Compound  Space group  System  Functional  Result
Al7P2As3Sb2  R3m  Si substituting for P (site 2 of 2), 1 in 8  DFT (r2SCAN)  unit cell dimension a 4.065 Å; cell parameter along the c axis 70.41 Å; ⟨d⟩ from the doped site to its 4 NNs 2.424 Å; ΔV/V (per-atom volumes) 0.189 %
IrNi  R$\bar{3}$m  -  DFT (r2SCAN)  unit cell dimension a 2.655 Å; cell parameter along the c axis 12.35 Å; mass density 16.58 g/cm3; mean nearest-neighbour distance 2.566 Å; shortest interatomic distance 2.566 Å
AlB2-type VB$_2$  -  Ni at the vanadium position (Ni$_{V}$), 1 in every 8 substituted  DFT (r2SCAN)  unit cell dimension a 2.985 Å; cell parameter along the c axis 3.031 Å; ⟨d⟩ from the doped site to its 12 NNs 2.335 Å; ΔV/V (per-atom volumes) 0.786 %
HfZr$_3$S$_3$Se$_5$  Cm  -  r2SCAN+D3(BJ)  unit cell dimension a 25.18 Å; lattice constant b 3.731 Å; cell parameter along the c axis 6.457 Å